Simulation summary

SrMgTiPt2 (I-4m2)
functional: HSE12s
DOS near EF (about ±0.2 eV): 0.592 states/eV per atom